Simulation summary

Within GGA-PBEsol, Sr₂Ag₂TeSBr₂ [Imma] is found to have a hole mass (harmonic mean over directions) of 0.550 m_e.
Within r²SCAN, BeCd₄Te₅ (beryllium cadmium telluride) [Imm2] is found to have a hole mass (harmonic mean over directions) of 0.262 m_e.
Within TASK, Cs2MgSnTe4 [I-42m] is found to have a hole mass (harmonic mean over directions) of 0.731 m_e.
Cs₂H₄AsPO₈ [C2] was studied in vdW-DF2 (remark: doubtful), where its hole mass (harmonic mean over directions) equals 6.551 m_e.
Within GGA-PBEsol, Sr4SnSiO8 [F222] (remark: doubtful: two programs disagree under PBEsol) is found to have a hole mass (harmonic mean over directions) of 2.432 m_e.
Within GGA-PBEsol, a 2D sheet of CoI₃ (cobalt iodide) [R-3] (1 layer) is found to have a hole mass (harmonic mean over directions) of 5.799 m_e.
Al₂TaNbO₈ (aluminum tantalum niobium oxide) [P2] was studied in TASK, where its hole mass (harmonic mean over directions) equals 1.689 m_e and its median energy of the optical transitions equals 9.790 eV.
In₃AlGaP₅ (indium aluminum gallium phosphide) [Pm] was studied in r²SCAN, where its hole mass (harmonic mean over directions) equals 0.239 m_e and its energy of mixing from In3Al2P5 and In3Ga2P5 in the R3m structure equals 0.573 meV/atom.
NaLi₃S₄ (sodium lithium sulfide) [C222] was studied in GGA-PBEsol, where its hole mass (harmonic mean over directions) equals 0.763 m_e, its shear modulus (Hill average) equals 7.43 GPa, its Young's modulus (Hill average) equals 20.45 GPa, its highest zone-centre vibration of the computed cell equals 516.3 cm⁻¹, its Poisson's ratio (Hill average) equals 0.376 and its longitudinal speed of sound in a polycrystal equals 4.822 km/s.
Within r²SCAN, Ca₄Bi₄O₈I₃Br [Cm] is found to have a hole mass (harmonic mean over directions) of 1.527 m_e.
BaSbO₃ [C2/m] was studied in OFR2 (remark: doubtful), where its hole mass (harmonic mean over directions) equals 0.606 m_e.
ZnCd₅B₂P₂O₁₄ [P1] was studied in GGA-PBEsol (remark: doubtful), where its hole mass (harmonic mean over directions) equals 2.536 m_e.
La₄SSe₅ [Immm] was studied in mBEEF (remark: doubtful), where its hole mass (harmonic mean over directions) equals 0.858 m_e.
MgCd₃S₃Se [Cm] was studied in r2SCAN+rVV10, where its hole mass (harmonic mean over directions) equals 0.412 m_e.
Within vdW-DF-C09, K₂MnCl₄Br₂ [I4/mmm] (remark: doubtful) is found to have a hole mass (harmonic mean over directions) of 1.382 m_e.
CoRhTe₂Br₂ [Pm] was studied in rVV10, where its hole mass (harmonic mean over directions) equals 1.249 m_e, its shear modulus (Hill average) equals 15.97 GPa, its Young's modulus (Hill average) equals 41.67 GPa, its energy of mixing from CoTeBr and RhTeBr in the R3m structure equals 6.363 meV/atom and its Poisson's ratio (Hill average) equals 0.305.
BaAl₂S₄ (barium thioaluminate) [Cccm] was studied in r²SCAN, where its hole mass (harmonic mean over directions) equals 0.896 m_e, its shear modulus (Hill average) equals 20.84 GPa, its Young's modulus (Hill average) equals 52.44 GPa, its Poisson's ratio (Hill average) equals 0.258, its longitudinal speed of sound in a polycrystal equals 4.659 km/s and its transverse speed of sound in a polycrystal equals 2.661 km/s.
RbSc5Te4Se4 [Cm] was studied in r²SCAN, where its hole mass (harmonic mean over directions) equals 0.303 m_e and its energy of mixing from RbSc5Te8 and RbSc5Se8 in the C2/m structure equals 12.98 meV/atom.
Within GGA-PBEsol, Mg₃Cd₃SeSTe₄ [Cm] is found to have a hole mass (harmonic mean over directions) of 0.287 m_e.
Within BEEF-vdW, Zn₄SeTe₂S [Cm] is found to have a hole mass (harmonic mean over directions) of 0.258 m_e and an energy of mixing from Zn4SeTe3 and Zn4SeS3 in the Cm structure of 31.86 meV/atom.
AgZn₂AlS₄ (silver zinc aluminum sulfide) [I-42m] was studied in DFT-LDA, where its hole mass (harmonic mean over directions) equals 0.510 m_e, its shear modulus (Hill average) equals 27.15 GPa, its Young's modulus (Hill average) equals 73.35 GPa, its elastic constant C11 equals 104.1 GPa, its elastic constant C12 equals 70.30 GPa and its elastic constant C13 equals 70.86 GPa.
AuBS₂ [P2₁] was studied in DFT-LDA, where its hole mass (harmonic mean over directions) equals 0.667 m_e.
Within GGA-PBEsol, LiCdPSe₄ [I-4] is found to have a hole mass (harmonic mean over directions) of 0.735 m_e, a shear modulus (Hill average) of 8.05 GPa, a Young's modulus (Hill average) of 21.56 GPa, an elastic constant C11 of 32.19 GPa and an elastic constant C12 of 13.83 GPa.
ZnCdGaNO₂ [P2₁] was studied in r²SCAN, where its hole mass (harmonic mean over directions) equals 1.139 m_e and its energy of mixing from Zn2GaNO2 and Cd2GaNO2 in the Cmc21 structure equals 0.171 meV/atom.